Calculated properties

| Crystal | Functional | Remark | Density [g/cm³] | Young's modulus [GPa] | Mean coordination of the cations | Mean bond length [Å] | Formation energy [eV/atom] |
|---|---|---|---|---|---|---|---|
| amorphous Ta53La47 oxide | r2SCAN+rVV10 | a learned potential made the glass | 7.343 | 84.218 | 6.615 | 2.265 | -3.429 |